- cubic Sc2O3 (space group Ia-3), Ti on the Sc site (TiSc), 8a site, CN = 6 (O), d_avg = 2.12 Å: DD-RSH-CAM (remark: this method missed its lab check) upper limit of the stable charge-state range 1 e, lowest stable defect charge state -1 e
- amorphous GeS2, one He atom, at one cell's bottleneck, centred 2.71 Å from the nearest atom of the undisturbed glass, closest contact He to S 2.75 Å: rev-vdW-DF2 on r2SCAN+rVV10 geometries (remark: not checked against measurements; a learned potential made the glass) permeation barrier (highest point on the lowest-barrier path through the glass, relative to the free gas) 0.15 eV, Ea for diffusion (highest transition state on the easiest route through the glass vs. the most stable site) 0.20 eV
- cubic ZnS (space group F-43m), (111) extrinsic stacking fault: PBEsol on r2SCAN geometries electron potential-energy step across the fault, towards the cation face 0.016 eV
- fluorinated (-111) surface of monoclinic HfO2 with 18.3 F atoms per nm², surface Hf atom (bonded to 4 F and O, and to C of the adsorbate; 0.2 Å below the adsorbate-free surface's top heavy atom) beside reacted InMe3 (split into C2H6In (on F) and CH3 (on Hf)), adsorption density 0.76 nm⁻²: r2SCAN+rVV10 (remark: the surface is metastable, as it has a lower form; other products may be lower) smallest bond length d(Hf–F) 1.89 angstrom, longest Hf–F bond length 2.26 angstrom, d(Hf–O) 2.10 angstrom, d(Hf–C_ads) 2.19 angstrom
- SiFCH3 adsorbed on Si-terminated NiSi2(111): r2SCAN+rVV10//rev-vdW-DF2 (remark: the same calculation in rev-vdW-DF2 missed its lab check) formation energy referenced to gas-phase CH4, SiH4, HF and H2 -1.22 eV
- amorphous Al2O3 with 7.2 F per nm², O atom (bonded to C, and to Al of the surface) of intact adsorbed acetylacetone (enol), coverage 0.90 per nm²: HSE06 ΔSCF on r2SCAN+rVV10 geometries (remark: its lab check passed, but had no case like this; one small patch, and a learned potential made the glass; the surface is metastable, as it has a lower form) O 1s core-electron binding energy (CEBE) from the adsorbate-free substrate's vacuum level on a scale anchored to one measured line 538.55 eV, O 1s CLS relative to the substrate component 0.83 eV
- single-silanol-terminated (101) surface of α-cristobalite SiO2 with a hydroxyl density of 4.9 nm⁻², etch step (*O)3SiBr + H2O(g) → (*O)2SiBr(OH) + *OH (H2O breaking the Si-O back bond), cell area 1.63 nm²: HSE06-D3(BJ)//r2SCAN+rVV10 with a CCSD(T) cluster correction (remark: r2SCAN+rVV10 missed its lab check on barriers; a lower path may exist) activation energy Ea with respect to the adsorbed reactant state 2.06 eV, transition-state energy minus the sum of the isolated reactant energies 1.46 eV, reverse barrier 0.35 eV
- cubic AlRh (space group Pm-3m), freestanding 1.05 nm (110) film, number of atomic layers: 5, T: 300 K, transport axis: [001]: DFT (r2SCAN) (remark: not checked against measurements) ballistic conductance per unit width at E − EF = -0.2 eV 9.21 G₀/nm, ballistic conductance per unit width at E − EF = -0.1 eV 9.06 G₀/nm, ballistic conductance per unit width at E − EF = +0.1 eV 9.11 G₀/nm, ballistic conductance per unit width at E − EF = +0.2 eV 9.13 G₀/nm